formula & space group & functional & result & expt. \\
\hline
Tl2Mn3Se4 & P42/mcm & r²SCAN & maximum atomic magnetic moment μ_max 4.18 μB; saturation magnetic polarisation Js 0.00 T; energy by which FM order is favored over the best competing order -324 meV per magnetic atom & - \\
cobalt(II) oxide (CoO) & P63/mmc & r2SCAN+U & formation energy per atom -1.21 eV atom⁻¹ & CoO (cubic, Fm-3m): formation enthalpy -239.3 kJ/mol, or -1.24 eV/atom (298 K) \\
GeAs2Te & R3m & r2SCAN+rVV10 & density 5.82 g/cm³; formation energy ΔEcp relative to the most competing phases 53 meV atom⁻¹; E_coh per atom 3.16 eV atom⁻¹; DOS at the Fermi level 0.08 per eV per atom & - \\
PtZr3 & I-42m & r²SCAN & G 33 GPa; E-modulus 91 GPa & - \\